{"compound": "rhombohedral Bi3K3SnTe8", "space_group": "R-3m", "method": "r²SCAN+rVV10", "energy above the ground-state hull [meV atom⁻¹]": 39, "E_coh [eV atom⁻¹]": 2.85, "D_calc [g/cc]": 5.50, "formation energy per atom including spin-orbit coupling [eV atom⁻¹]": -0.535}
{"compound": "Ba2CuPtO6", "space_group": "P-3m1", "method": "r²SCAN+U", "number of electrons in occupied 2p states per O atom": 5.0, "O 2p-band center vs. E_F (occupied states) [eV]": -2.68}
{"compound": "Y5SiS4", "space_group": "I4/m", "method": "r²SCAN", "ρλ along the worst axis [×10⁻¹⁶ Ω m²]": 18.2}
{"compound": "Sr3Zn2Ge4", "space_group": "C2/m", "method": "r²SCAN", "real part of the dielectric function at 633 nm": 12, "imaginary permittivity ε″ at 633 nm": 14}
{"compound": "triclinic C18H16CdN14O2", "space_group": "P-1", "method": "r²SCAN+rVV10 shifted to the HSE06 gap", "long-wavelength index of refraction": 1.85, "clamped-ion dielectric permittivity ε(∞)": 3.42, "refractive index at 589 nm": 1.91, "birefringence Δn at long wavelengths": 0.544, "birefringence Δn at 589 nm": 0.641, "Abbe number": 17}
{"compound": "MgIr6Si4", "space_group": "P-6m2", "method": "r²SCAN", "average volume of magnesium atoms by Bader partitioning [Å³]": 6.0, "average volume of iridium atoms by Bader partitioning [Å³]": 19.5, "average volume of silicon atoms by Bader partitioning [Å³]": 8.7}
{"compound": "triclinic STa6", "space_group": "P-1", "method": "r²SCAN", "elastic constant C44 [GPa]": 106, "elastic constant C55 [GPa]": 62.2, "elastic constant C66 [GPa]": 93.0, "elastic constant C14 [GPa]": 5.3, "elastic constant C15 [GPa]": -21.8, "elastic constant C16 [GPa]": 7.3}
{"compound": "orthorhombic Ru2SnY2", "space_group": "Immm", "method": "r²SCAN", "unscreened Drude plasma frequency ħω_p [eV]": 3.39, "lowest bare plasma energy over all polarisations [eV]": 3.28, "lowest volume plasmon energy E_p [eV]": 13.71, "percentage of solar radiation absorbed by an opaque slab [%]": 44, "T_vis of a 10 nm film [%]": 25, "bandwidth of hyperbolic dispersion [eV]": 0.00}
{"compound": "monoclinic Ag2Ca3Sr2", "space_group": "C2/m", "method": "r²SCAN", "number of electrons in occupied 4d states per Ag atom": 9.9, "Ag 4d-band center vs. E_F (occupied states) [eV]": -5.05}
{"compound": "tetragonal Cu3VO4 (copper(I) vanadate)", "space_group": "I-42m", "method": "r²SCAN", "electron effective mass [m0]": 0.61}
{"compound": "tetragonal Ge3MnPd4Sr2", "space_group": "P-4m2", "method": "r²SCAN", "max. atomic-sphere spin moment m_s [μB]": 4.10}
{"compound": "monoclinic F2OTe", "space_group": "P2_1", "method": "r²SCAN+rVV10", "average volume of tellurium atoms by Bader partitioning [Å³]": 15.9, "average volume of oxygen atoms by Bader partitioning [Å³]": 14.0, "average volume of fluorine atoms by Bader partitioning [Å³]": 14.3}
{"compound": "Sr2Ni3ZnGe4", "space_group": "P-4m2", "method": "r²SCAN", "average volume of strontium atoms by Bader partitioning [Å³]": 17.3, "average volume of nickel atoms by Bader partitioning [Å³]": 15.8, "average volume of zinc atoms by Bader partitioning [Å³]": 15.3, "average volume of germanium atoms by Bader partitioning [Å³]": 20.1}
{"compound": "tetragonal Ba2Cu4Sb3Sn", "space_group": "P-4m2", "method": "r²SCAN", "average Bader charge of Ba [e]": 1.26, "average Bader charge of Cu [e]": -0.13, "average Bader charge of Sn [e]": -0.09, "average Bader charge of Sb [e]": -0.63}
{"compound": "orthorhombic BaNiSi2", "space_group": "Pmmn", "method": "r²SCAN", "minimum Ni–Si interatomic distance [Å]": 2.34, "minimum Ba–Si interatomic distance [Å]": 3.29}
{"compound": "tetragonal As2ClO4Y", "space_group": "P42_12", "method": "r²SCAN", "formation energy per atom [eV atom⁻¹]": -2.13}